Crystal	Symmetry	Case	Method	Remark	Result
rutile GeO2	P42/mnm	As on Ge's site next to interstitial H, charge 0, C1 symmetry, local vibrational mode: the highest of 2, mainly a stretch of O-H	r²SCAN	-	mode kinetic energy fraction on the defect H 0.94; normalized kinetic energy distribution (KED) weight in the mode for a neighboring O atom 0.98 Å away from the defect's H 0.06; vibration angle of the defect's H atom with respect to the c-axis 86 deg
HfSiO4	I41/amd	P on Si's site next to a vacancy of Si, charge 0, C1 symmetry, local vibrational mode: the highest of 2, mainly a stretch of O-O	r²SCAN	may lie within the host's longitudinal optical band	mode kinetic energy fraction on the defect O 0.47; mode kinetic energy fraction on O at 1.32 Å from the defect's O 0.43; vibration angle of the defect's O atom with respect to the c-axis 31 deg
diamond-cubic Ge	Fd-3m	As on Ge's site next to P on Ge's site, at the measured lattice, charge 0, C3v symmetry, local vibrational mode: the only one, 2-fold degenerate	r²SCAN	-	mode kinetic energy fraction on the defect P 0.78; mode KE fraction on one Ge at 2.33 Å from defect P (max. of 3 values) 0.07; mode KE fraction on one Ge at 2.33 Å from defect P (2nd highest of 3 values) 0.07; squared amplitude of the normalised mass-weighted eigenvector on a Ge atom 2.33 Å from the defect P, 3rd largest of 3 such values 0.07
wurtzite GaN	-	complex formed by the Be interstitial and In incorporated on the Ga sublattice, charge +2, Cs symmetry, local vibrational mode: the 4th highest of 5, in a phonon gap	r²SCAN	-	normalized kinetic energy distribution (KED) weight in the mode for a neighboring N atom 1.63 Å away from the defect's Be 0.34; mode kinetic energy fraction on the defect Be 0.18; normalized kinetic energy distribution (KED) weight in the mode for a neighboring N atom 1.67 Å away from the defect's Be 0.18; normalized kinetic energy distribution (KED) weight in the mode for a neighboring N atom 1.68 Å away from the defect's Be 0.12; fraction of the mode's kinetic energy on a Ga atom 2.24 Å from the defect's Be atom 0.05; fraction of the mode's kinetic energy on a Ga atom 2.28 Å from the defect's Be atom 0.02
zinc-blende GaP	F-43m	complex formed by the H interstitial and N incorporated on the P sublattice, charge 0, C3v symmetry, local vibrational mode: the highest of 4, mainly a stretch of N-H	r²SCAN	-	mode kinetic energy fraction on the defect H 0.93; mode kinetic energy fraction on the defect N 0.07; tilt of the defect H atom's oscillation direction away from ⟨111⟩ 0 deg
3C-CSi	F-43m	complex formed by P incorporated on the Si sublattice and B incorporated on the Si sublattice, 3C polytype, charge 0, Cs symmetry, local vibrational mode: the 4th highest of 4, mainly a stretch of C-B, in a phonon gap	r²SCAN	-	fraction of the mode's kinetic energy on a C atom 1.77 Å from the defect's B atom 0.50; mode kinetic energy fraction on the defect B 0.15; greater of the fractional contributions to the mode kinetic energy from the 2 C neighbours 1.75 Å away from the B of the defect 0.07; kinetic energy fraction of the mode localized on the smaller contributor of the 2 C neighbors at 1.75 Å from the defect B 0.06
wurtzite ZnO	P63mc	Ag on Zn's site next to interstitial Li, charge 0, Cs symmetry, local vibrational mode: the 5th highest of 6, mostly of atoms other than the defect's Li, in a phonon gap	r²SCAN	-	kinetic energy fraction of the mode localized on the smaller contributor of the 2 Zn neighbors at 2.49 Å from the defect Li 0.02
HfO4Zr	Pc	complex formed by Y incorporated on the Hf sublattice and N incorporated on the O sublattice, polar orthorhombic phase, Hf and Zr in alternate (001) planes, charge +2, at a 3-fold site of O, C1 symmetry, local vibrational mode: the only one	r²SCAN	-	mode kinetic energy fraction on the defect N 0.65; normalized kinetic energy distribution (KED) weight in the mode for a neighboring O atom 1.46 Å away from the defect's N 0.20; normalized kinetic energy distribution (KED) weight in the mode for a neighboring O atom 1.47 Å away from the defect's N 0.13